| formula | symmetry | case | theory | theoretical E_g [eV] |
|---|---|---|---|---|
| CoPd2Si6 | P-3m1 | in the CoNi2Si6 lattice | hybrid DFT (HSE06) | 0.0 |
| Cl6GeRbSc | P312 | - | HSE12 | 4.8 |
| Hf2PdAg | Fm-3m | - | hybrid DFT (HSE06) | 0.0 |
| L12 Ir3Ti | Pm-3m | under an applied pressure of 10 GPa | r2SCAN+rVV10 | 0.0 |